Calculated properties

Compound & Symmetry & System & Method & Remark & Result & experiment \\
\hline
C3 Li2 N6 Th1 & P6$_{3}$22 & - & PBEsol & - & density 3.97 g cm⁻³ & - \\
H1 Pt3 Y1 & P6$_{3}$/mmc & - & phonons alone in r2SCAN, at 300 K & - & r2SCAN electron mean free path at 300 K 15.8 nm & - \\
CsCo2P2 & I4/mmm & - & r2SCAN & the magnetic order is undecided & magnetic moment 0.00 μB per atom & - \\
Bi1 Br1 Li2 Se2 & P$\bar{3}$m1 & - & r2SCAN & - & density 5.46 g cm⁻³; decomposition energy (negative if stable) 11 meV per atom; cohesive energy (E$_{coh}$) 3.09 eV atom⁻¹ & - \\
Ag1 In1 Te4 Zn2 & I$\bar{4}$ & - & r2SCAN+rVV10 & - & enthalpy of formation -0.42 eV atom⁻¹ & - \\
Mo3 P2 S1 Zr3 & P$\bar{6}$2m & - & PBE & - & magnetic moment 0.00 μB per atom & - \\
Br2 Te2 Zr1 & C2/m & - & r2SCAN+rVV10 & - & magnetic moment 0.00 μB per atom & - \\
Ru2 Sn1 Ta1 & I4/mmm & - & r2SCAN & - & density 12.97 g cm⁻³; decomposition energy (negative if stable) 26 meV per atom; cohesive energy (E$_{coh}$) 6.27 eV atom⁻¹; N(E$_{F}$) 0.37 per eV per atom & - \\
Na2Li4Br3Cl3 & Cm & - & r2SCAN, for one domain at 0 K & - & abs(d$_{33}$) 89.1 pC/N & - \\
SnSbTe & P3m1 & - & r2SCAN & - & atomic volume 32.9 Å3/atom & - \\
Ca1 Ir1 Sn1 & P$\bar{6}$2m & element: Ir & r2SCAN, with a core hole & - & average Ir 4f7/2 binding energy (core-hole method) 59.20 eV; ΔE$_{B}$ of Ir 4f7/2 (max − min over sites) 0.46 eV & - \\
B2 N3 Sc3 & Cmmm & - & r2SCAN & - & atomic volume 10.2 Å3/atom & - \\
C1 Li2 N2 & I4/mmm & - & r2SCAN+rVV10 & - & mean refractive index change per unit pressure 5.91 10⁻³ per GPa; max. stress optical coefficient (SOC) 59.04 per TPa; maximum acousto-optic figure of merit M$_{2}$ for longitudinal waves 1.60 10⁻¹⁵ s³/kg; maximum n⁷p²/(ρv) for Brillouin scattering 389.2 10⁻⁹ m² s/kg & - \\
BaHPO3 & R3m & - & r2SCAN+rVV10 & - & enthalpy of formation -2.45 eV atom⁻¹ & - \\
H1 P3 Sr2 Y2 & R$\bar{3}$m & - & HSE06 & - & computed direct gap E$_{g}$^dir 1.52 eV; density 3.81 g cm⁻³; decomposition energy (negative if stable) 74 meV per atom & - \\
Lu1 N2 Nb1 & P6$_{3}$/mmc & - & r2SCAN & - & enthalpy of formation -1.74 eV atom⁻¹ & - \\
K1 Ta1 Te2 & P$\bar{6}$m2 & - & DD-r2SCANH with spin-orbit coupling & - & DD-r2SCANH minimum direct gap minus fundamental gap 0.27 eV & - \\
Cu2 Na1 Si2 & I4/mmm & - & r2SCAN & - & density 4.39 g cm⁻³; decomposition energy (negative if stable) 47 meV per atom; cohesive energy (E$_{coh}$) 3.68 eV atom⁻¹; N(E$_{F}$) 0.37 per eV per atom & - \\
Li1 N1 Sr1 & P4$_{2}$/mmc & - & r2SCAN with independent particles and rev-vdW-DF2's gap & - & independent-particle electronic dielectric constant 6.55; difference in optical absorption threshold between polarizations 0.39 eV & - \\
Bi3 Br2 Li1 O4 & Amm2 & - & r2SCAN, for one domain at 0 K & - & abs(d$_{33}$) 11.1 pC/N & - \\
Ca1 Cl1 P1 Zn1 & P6$_{3}$mc & temperature: 300 & PET-MAD, anharmonic (SCPH), on a structure that the potential relaxed and DFT didn't & - & static frequency of the softest supercell mode at 300 K from SCPH with an MLIP 29 cm^-1; static ω of the softest cell-doubling phonon (T = 300 K, SCPH, ML potential) 29 cm^-1; σ^A(300 K) from SCPH using an ML potential 0.24; F$_{vib}$(300 K, SCPH, MLIP) -13.3 meV per atom; lowest temperature of dynamical stability from SCPH with an MLIP 0.0 K & - \\
Ba2PdHg & Amm2 & - & anisotropic Eliashberg theory in PBEsol & - & superconducting critical temperature T$_{c}$ (anisotropic Migdal–Eliashberg) 0.3 K & - \\
Mg1 N2 W1 & P6$_{3}$/mmc & - & r2SCAN+rVV10 & - & hole effective mass in the heaviest direction 1.00 m_0; energy separation to the next band at the valence band maximum 1.34 eV; minimum interband spacing to the next-higher band over near-edge electron states 0.00 eV; minimum splitting between the top two valence bands near the VBM 0.78 eV; limited electron density-of-states effective mass 1.47 m_0 & - \\
wurtzite InAs & P63mc & - & HSE06+D3, of the electrons alone, at long wavelengths & - & optical anisotropy Δn 0.049; refr. index 3.275 & InAs (F-43m): refractive index = 3.5 (at 4000 nm) \\